Simulation summary

At the HSE level, A15 V3Pt (+2.4% (001) biaxial strain) shows an electronic density of states near the Fermi level (within about 0.2 eV) of 0.918 states/eV per atom, a strain-induced change in total energy of 23.92 meV per atom and a mean in-plane stress σ∥ (positive = tensile) of 11.51 GPa.

At the LDA level, In2AlGaTe4 (Cm) shows an atomic volume of 28.3 Å³ per atom.

At the r2SCAN+SOC level, Ba2AuP (Fm-3m) shows an E_form of -1.04 eV per atom.

At the LDA level, Hf2W3Pt (R-3m) shows a calculated band gap of 0.00 eV.

At the vdW-DF2 level, PtIrGe2 (Pmc2_1) shows an electronic density of states near the Fermi level (within about 0.2 eV) of 0.218 states/eV per atom.

According to r²SCAN, Mg2Si3GeO10 (P-1) has an average electron effective mass of 0.43 m_0.

At the r²SCAN level, MgLaScZrO (Pmmm) shows an atomic volume of 20.8 Å³ per atom.

According to vdW-DF-C09, VCrSe2 (P-4m2) has an electronic density of states near the Fermi level (within about 0.4 eV) of 0.286 states/eV per atom.

At the HSE level, InGeGaTe3 (I4mm) shows a calculated band gap of 0.00 eV.

According to HISS, Ga3Al2P2Sb3 (R3m) (+1% biaxial strain in the (0001) plane) has a calculated Eg^dir of 1.198 eV, a strain-induced change in total energy of 2.519 meV per atom and a mean in-plane stress σ∥ (positive = tensile) of 1.589 GPa.

At the GGA-PBEsol level, MgRh2O6 (P-31m) shows a density of 5.701 g/cm3, an average distance from each atom to its closest neighbor of 1.957 angstrom, a lattice parameter along the a axis of 5.025 angstrom, a unit-cell edge length c of 4.344 angstrom and an average distance from the Mg site to its 6 nearest neighbors of 2.096 angstrom.

According to GGA-PBEsol, lithium metagermanate (P2_12_12_1) has a G_VRH of 27.80 GPa, a Young's modulus E in the Hill approximation of 73.38 GPa, a highest Gamma-point phonon wavenumber of the calculated cell of 836.5 cm^-1, a Poisson's ratio (Voigt–Reuss–Hill average) of 0.320, a longitudinal sound velocity vl (polycrystalline) of 5.583 km s⁻¹ and a transverse elastic wave velocity in the polycrystal of 2.875 km s⁻¹.